At the DFT-r2SCAN level, In₄SSe₂Te [P3m1] shows a conduction-band effective mass of 0.10 mₑ.

According to BLYP, GeBi3SbS7 [P3m1] has a theoretical E_g (direct) of 0.658 eV.

According to WC, PdH [Fm-3m] (+1.6% biaxial strain in the (001) plane, other dimensions held) has a density of electronic states g(E) within roughly 0.2 eV on either side of the Fermi level of 0.243 states/eV per atom, a mean Fermi velocity ⟨v_F⟩ of 7.504 10⁵ m/s, an energy relative to the unstrained structure of 5.359 meV atom⁻¹ and a direction-averaged in-plane stress σ_ip (positive for tension) of 5.957 GPa.

According to DFT-PBE, HfSiO4 [F-43m] (-2.4% biaxial strain in the (001) plane, other dimensions held) has an energy relative to the unstrained structure of 20.65 meV atom⁻¹ and a direction-averaged in-plane stress σ_ip (positive for tension) of -5.948 GPa.

According to DFT (LDA), Mo₃Se₈W [Imm2] (remark: doubtful: it includes the strain energy of another functional's geometry) has a formation enthalpy of -0.66 eV/atom.

At the DFT-PBE level, BiO₆Sc₂Ti [R32] shows a net magnetization of 0.08 μB/atom.

According to DFT-PBE, PtNi7Si8 [Cm] (+3% uniaxial strain along [010]) (remark: doubtful) has an energy relative to the unstrained structure of 3.677 meV atom⁻¹.

At the TPSS level, Se₂TaV [R-3m] (on the lattice of TaVS2) shows a density of electronic states g(E) within roughly 0.2 eV on either side of the Fermi level of 0.991 states/eV per atom and a mean Fermi velocity ⟨v_F⟩ of 3.715 10⁵ m/s.